First-principles data

When CsTlCl3 (space group I4/m) is calculated with r2SCAN+rVV10, the minimum thallium–chlorine bond distance d_min is 2.60 Å and the minimum cesium–chlorine bond distance d_min is 3.55 Å.

When La4Pd12Si (space group Im-3m) is calculated with DFT (r2SCAN), the minimum palladium–silicon bond distance d_min is 2.41 Å, the nearest-neighbour Pd–Pd distance is 2.85 Å and the minimum lanthanum–palladium bond distance d_min is 3.03 Å.

When ZnRh2Te4 (space group Fd-3m) is calculated with r2SCAN+rVV10, the minimum rhodium–tellurium bond distance d_min is 2.65 Å and the minimum zinc–tellurium bond distance d_min is 2.67 Å.

When CaPdIn3 (space group I4mm) is calculated with DFT (r2SCAN), the minimum palladium–indium bond distance d_min is 2.62 Å and the minimum calcium–palladium bond distance d_min is 3.33 Å.

We ran DFT (r2SCAN) on ZrVAl6 (space group P4/mmm) and found that its nearest-neighbour Al–Al distance is 2.72 Å, its minimum vanadium–aluminum bond distance d_min is 2.72 Å and its minimum zirconium–aluminum bond distance d_min is 2.72 Å.

We ran r2SCAN+rVV10 on KAgTcCl6 (space group P-31c) and found that its minimum technetium–chlorine bond distance d_min is 2.36 Å, its minimum silver–chlorine bond distance d_min is 2.73 Å and its minimum potassium–chlorine bond distance d_min is 3.06 Å.

When Ba4AuSe3 (space group Pm-3m) is calculated with r2SCAN+rVV10, the minimum barium–gold bond distance d_min is 3.31 Å and the minimum barium–selenium bond distance d_min is 3.31 Å.

When C3H5KO4 (space group P2_1/c) is calculated with r2SCAN+rVV10, the minimum hydrogen–oxygen bond distance d_min is 0.98 Å, the minimum hydrogen–carbon bond distance d_min is 1.09 Å, the minimum carbon–oxygen bond distance d_min is 1.25 Å and the minimum potassium–oxygen bond distance d_min is 2.67 Å.

When Ru2Sb3Te (space group Pm) is calculated with DFT (r2SCAN), the minimum ruthenium–antimony bond distance d_min is 2.61 Å and the minimum ruthenium–tellurium bond distance d_min is 2.64 Å.

We ran DFT (r2SCAN) on Ba3PdZn3 (space group C2/m) and found that its minimum palladium–zinc bond distance d_min is 2.64 Å, its nearest-neighbour Zn–Zn distance is 2.88 Å and its minimum barium–zinc bond distance d_min is 3.27 Å.

We ran r2SCAN+U+rVV10 on Cs2FeBr4 (space group P-1) and found that its minimum iron–bromine bond distance d_min is 2.44 Å and its minimum cesium–bromine bond distance d_min is 3.53 Å.

When Ba2SrF8 (space group C2/m) is calculated with DFT (r2SCAN), the nearest-neighbour F–F distance is 1.99 Å, the minimum strontium–fluorine bond distance d_min is 2.45 Å and the minimum barium–fluorine bond distance d_min is 2.62 Å.

We ran r2SCAN+rVV10 on Si2C2H3Cl5 (space group P-1) and found that its minimum carbon–hydrogen bond distance d_min is 1.10 Å, its minimum silicon–carbon bond distance d_min is 1.86 Å and its minimum silicon–chlorine bond distance d_min is 2.02 Å.

We ran r2SCAN+rVV10 on KTlGe2Cl6 (space group C2/c) and found that its minimum germanium–chlorine bond distance d_min is 2.31 Å, its minimum potassium–chlorine bond distance d_min is 3.03 Å and its minimum thallium–chlorine bond distance d_min is 3.10 Å.

We ran r2SCAN+rVV10 on Pb3Cu2I8 (space group C2/m) and found that its minimum copper–iodine bond distance d_min is 2.54 Å and its minimum lead–iodine bond distance d_min is 3.22 Å.

When Ga6GeTe10 (space group C2) is calculated with r2SCAN+rVV10, the minimum gallium–tellurium bond distance d_min is 2.57 Å and the minimum germanium–tellurium bond distance d_min is 2.94 Å.

When Zr5Mo (space group C2/m) is calculated with DFT (r2SCAN), the minimum zirconium–molybdenum bond distance d_min is 2.79 Å and the nearest-neighbour Zr–Zr distance is 3.06 Å.

When NbRuPtGa (space group I-4m2) is calculated with DFT (r2SCAN), the minimum niobium–platinum bond distance d_min is 2.75 Å, the minimum niobium–ruthenium bond distance d_min is 2.75 Å and the minimum ruthenium–gallium bond distance d_min is 2.75 Å.

When Zr4Fe2Al5 (space group P2/m) is calculated with DFT (r2SCAN), the nearest-neighbour Fe–Fe distance is 2.33 Å, the minimum zirconium–iron bond distance d_min is 2.67 Å, the minimum iron–aluminum bond distance d_min is 2.69 Å and the nearest-neighbour Al–Al distance is 2.71 Å.

We ran DFT (r2SCAN) on Sc6As2P3Te (space group C2/m) and found that its minimum scandium–phosphorus bond distance d_min is 2.59 Å, its minimum scandium–arsenic bond distance d_min is 2.73 Å and its minimum scandium–tellurium bond distance d_min is 2.88 Å.

We ran DFT (r2SCAN) on Rh2Ir (space group Immm) and found that its nearest-neighbour Rh–Rh distance is 2.66 Å and its minimum rhodium–iridium bond distance d_min is 2.69 Å.

We ran DFT (r2SCAN) on Y5Mg4Al4 (space group I4/m) and found that its minimum magnesium–aluminum bond distance d_min is 2.84 Å and its minimum yttrium–aluminum bond distance d_min is 3.10 Å.

When Cs2CeUSe6 (space group Fm-3m) is calculated with r2SCAN+rVV10, the minimum uranium–selenium bond distance d_min is 2.67 Å, the minimum cerium–selenium bond distance d_min is 2.82 Å and the minimum cesium–selenium bond distance d_min is 3.88 Å.

We ran r2SCAN+rVV10 on C24H20CdN10O6 (space group P-1) and found that its minimum oxygen–hydrogen bond distance d_min is 0.98 Å, its minimum carbon–hydrogen bond distance d_min is 1.08 Å, its minimum carbon–nitrogen bond distance d_min is 1.17 Å, its minimum oxygen–nitrogen bond distance d_min is 1.30 Å, its nearest-neighbour C–C distance is 1.37 Å and its minimum cadmium–nitrogen bond distance d_min is 2.25 Å.

We ran DFT (r2SCAN) on CuIn8 (space group I4/mmm) and found that its nearest-neighbour In–In distance is 3.08 Å and its minimum copper–indium bond distance d_min is 3.14 Å.

When SrLaAgGe (space group F-43m) is calculated with DFT (r2SCAN), the minimum lanthanum–silver bond distance d_min is 3.30 Å, the minimum strontium–silver bond distance d_min is 3.30 Å and the minimum strontium–germanium bond distance d_min is 3.30 Å.

When Y6PdS4 (space group Cmcm) is calculated with DFT (r2SCAN), the minimum yttrium–sulfur bond distance d_min is 2.74 Å and the minimum yttrium–palladium bond distance d_min is 2.85 Å.

When AuVTe4 (space group P2/m) is calculated with r2SCAN+rVV10, the minimum gold–tellurium bond distance d_min is 2.68 Å and the minimum vanadium–tellurium bond distance d_min is 2.77 Å.

We ran r2SCAN+rVV10 on Na3CePa2Te6 (space group C2/m) and found that its minimum protactinium–tellurium bond distance d_min is 3.14 Å, its minimum sodium–tellurium bond distance d_min is 3.17 Å and its minimum cerium–tellurium bond distance d_min is 3.20 Å.

We ran DFT (r2SCAN) on LaZr3F15 (space group R3m) and found that its minimum zirconium–fluorine bond distance d_min is 1.97 Å and its minimum lanthanum–fluorine bond distance d_min is 2.39 Å.

When SrRh2Zn9 (space group I4_1/amd) is calculated with DFT (r2SCAN), the minimum rhodium–zinc bond distance d_min is 2.56 Å and the minimum strontium–zinc bond distance d_min is 3.34 Å.

When RbPuO(PO4) (space group C2/c) is calculated with DFT (r2SCAN), the minimum phosphorus–oxygen bond distance d_min is 1.55 Å, the minimum plutonium–oxygen bond distance d_min is 2.07 Å and the minimum rubidium–oxygen bond distance d_min is 2.68 Å.